Formula  Space group  System  Theory  Remark  γ_surf [J/m²]
Cr2O3  Immm  (010) slab, 7.7 Å film  PBEsol  not the ground state  1.14
ordered CdS0.6Se0.4  Cm  (010) slab, 4.2 Å film  PET-MAD-S 1.6+D3(BJ) (machine-learned potential)  -  0.46
NaAgC2  P4/mmm  (110) slab, 15.8 Å film  PET-OMAD-S (machine-learned potential)  -  0.16
Pb3SnS4  R-3m  (10-10) slab, 3.6 Å film  PET-MAD-S 1.6 (machine-learned potential)  -  0.43
Sc5NiAg4  P4/mmm  (110) slab, 4.6 Å film  PET-OMat-S (machine-learned potential)  -  1.00
MnP-type PtGe  Pnma  (110) slab, 4.7 Å film  r2SCAN+SOC  doubtful: it includes the strain energy of another functional's geometry  1.20
PtIn2  I4/mcm  (101) slab, 4.2 Å film  r²SCAN  -  0.78
YAlO3  Pmc21  (110) slab, 11.8 Å film  N12  doubtful: it includes the strain energy of another functional's geometry  1.40
LaAuO  P4/nmm  (101) slab, 7.0 Å film  HSE06  -  0.61
KPbF2Br  Cmcm  (100) surface, 5.9 Å film  HISS  doubtful: it includes the strain energy of another functional's geometry  0.28
Ca2Pd3  P4/mbm  (100) surface, 10.5 Å film  HISS  doubtful: it includes the strain energy of another functional's geometry  0.88
Pu2Ni2Sn  P4/mbm  (100) slab, 3.5 Å film  r²SCAN  not the ground state  1.24
TiNb2Ge2  P4/mbm  (100) slab, 13.5 Å film  PET-MAD-S 1.6 (machine-learned potential)  -  2.42
Mg4Rh5Ge  P4/mmm  (110) surface, 8.6 Å film  HSE06  doubtful: it includes the strain energy of another functional's geometry  1.61
Sc4RuCu2Ga  R-3m  (10-10) slab, 6.6 Å film  HSE06  doubtful: it includes the strain energy of another functional's geometry  1.69
NbCoB2  Pnma  (010) surface, 7.9 Å film  HSE06  doubtful: it includes the strain energy of another functional's geometry  3.53
FrPbBi  Imm2  (100) surface, 10.3 Å film  MS1  doubtful: it includes the strain energy of another functional's geometry  0.14
Ni8Sb  I4/mmm  (001) surface, 3.6 Å film  r2SCAN+rVV10  doubtful: it includes the strain energy of another functional's geometry  2.27
Ti2NbAl9  Immm  (001) slab, 5.7 Å film  PBEsol  -  2.00
La4Zn2O  I4/mmm  (001) slab, 7.3 Å film  PBEsol  -  0.68
Ba2PtAl2  R-3m  (11-20) slab, 6.4 Å film  PBEsol  -  0.72
KTaO3  R-3  (10-11) surface, 13.6 Å film  HSE06  -  0.51
Sr2MgS3  P-3m1  (10-10) slab, 10.5 Å film  HSE06  -  0.89
TaNb11  Immm  (001) slab, 9.8 Å film  r2SCAN+SOC  doubtful: it includes the strain energy of another functional's geometry  2.43
La3Ni7Cu2  C2/m  (100) slab, 4.1 Å film  HSE06  doubtful: it includes the strain energy of another functional's geometry  1.21
BaMgO2  P4/nmm  (100) slab, 9.8 Å film  r²SCAN  -  1.01
Ni3Si4  C2/m  (001) slab, 13.5 Å film  MS-PBEl  doubtful: it includes the strain energy of another functional's geometry  1.72
NbCoAl  Pnma  (010) slab, 3.9 Å film  r²SCAN  -  2.22
YbRu2Si2  I4/mmm  (100) slab, 8.3 Å film  r2SCAN+rVV10  doubtful: it includes the strain energy of another functional's geometry  2.41
Y2PdGa  P4/mmm  (110) slab, 7.4 Å film  PBEsol  -  1.23
Sc4RhInGa2  R-3m  (11-20) surface, 4.7 Å film  MACE-MPA-0 (machine-learned potential)  -  0.93
Hf5Zn  Cmmm  (010) slab, 12.9 Å film  PBEsol  -  2.11